bare β-Ga2O3(010), surface Ga atom (bonded to 3 O, and to C of the adsorbate; 0.1 Å above the adsorbate-free surface's top heavy atom; one of 2 alike) beside reacted AlEt3 (split into C4H10Al (on Ga and O) and C2H5 (on Ga)), coverage 0.73 per nm² by HSE06 ΔSCF on r2SCAN+rVV10 geometries (remark: its lab check passed, but had no case like this; the surface is metastable, as it has a lower form; other products may be lower) → binding energy offset of the gallium 2p3/2 photoemission peak from the substrate's own peak -0.37 eV
Ta(110) (clean surface), Ga atom (in CH3Ga; bonded to C, and to 3 Ta of the surface) of reacted GaMe3 (split into CH3Ga (on Ta) and 2 × CH3 (on Ta)), coverage 0.81 × 10¹⁴ cm⁻² by PBEsol ΔSCF on r2SCAN+rVV10 geometries (remark: not checked against measurements; other products may be lower) → work-function-corrected Ga 2p3/2 core-level shift relative to Ga bonded to 3 C in gaseous GaMe3 (adsorbate-free surface Φ added) -2.17 eV
clean In0.5Ga0.5As(110) surface, surface Ga atom (bonded to 3 As, and to Cl of the adsorbate; 0.4 Å below the adsorbate-free surface's top heavy atom) beside reacted SiCl4 (split into Cl3Si (on As) and Cl (on Ga)), coverage 0.69 × 10¹⁴ cm⁻² by PBEsol ΔSCF on r2SCAN+rVV10 geometries (remark: its lab check passed, but had no case like this; the alloy is an ordered stand-in; other products may be lower) → binding energy offset of the gallium 2p3/2 photoemission peak from the substrate's own peak 0.13 eV
am-InGaZnO4 with a surface OH concentration of 6.9 per nm², surface Ga atom (bonded to 4 O, and to N of the adsorbate; 1.0 Å below the adsorbate-free surface's top heavy atom; one of 2 alike) beside intact adsorbed In(NMe2)3, coverage 0.86 × 10¹⁴ cm⁻² by HSE06 ΔSCF on r2SCAN+rVV10 geometries (remark: its lab check passed, but had no case like this; one small patch, and a learned potential made the glass; the surface is metastable, as it has a lower form) → binding energy offset of the gallium 2p3/2 photoemission peak from the substrate's own peak 0.27 eV
hydroxylated wurtzite ZnO(0001), with 5.6 bridging OH per nm², Ga atom (in C4H10Ga; bonded to 2 C, and to 2 O of the surface) of reacted GaEt3 (split into C4H10Ga (on O) and C2H5 (on Zn)), coverage 0.92 per nm² by PBEsol ΔSCF on r2SCAN+rVV10 geometries (remark: not checked against measurements; the slab has an unscreened polarization field; other products may be lower) → Ga 2p3/2 core-level binding-energy shift relative to Ga bonded to 3 C in gaseous GaEt3 -2.92 eV
clean GaN(10-10) surface, surface Ga atom (bonded to 3 N, and to N of the adsorbate; 0.1 Å below the adsorbate-free surface's top heavy atom; one of 2 alike) beside intact adsorbed N2H4, coverage 1.01 × 10¹⁴ cm⁻² by PBEsol ΔSCF on r2SCAN+rVV10 geometries (remark: its lab check passed, but had no case like this) → binding energy offset of the gallium 2p3/2 photoemission peak from the substrate's own peak 0.38 eV
Br/Si(100)-(2×1) (1 ML, one Br per dimer atom), Ga atom (in C2H6Ga; bonded to 2 C, and to Br of the surface) of reacted GaMe3 (split into C2H6BrGa (with Br from the slab, with no bond to the surface) and CH3 (on Si)), coverage 0.85 × 10¹⁴ cm⁻² by PBEsol ΔSCF on r2SCAN+rVV10 geometries (remark: not checked against measurements; other products may be lower) → Ga 2p3/2 binding energy minus that of Ga bonded to 3 C in gaseous trimethylgallium -0.25 eV
clean GaAs(110) surface, surface Ga atom (bonded to 3 As, and to N of the adsorbate; 0.4 Å below the adsorbate-free surface's top heavy atom) beside the adsorbed product of the step N2H4 → NHNH2* + H* (N2H4 dissociates at a bond to H), coverage 0.74 × 10¹⁴ cm⁻² by HSE06 ΔSCF on r2SCAN+rVV10 geometries (remark: its lab check passed, but had no case like this; the product may have lower forms) → binding energy offset of the gallium 2p3/2 photoemission peak from the substrate's own peak 0.35 eV